{"formula": "Na3AgO3", "sg": "P42/mnm", "xc": "SevenNet-l3i5 (machine-learned potential)", "atomic volume [Å³/atom]": 15.3}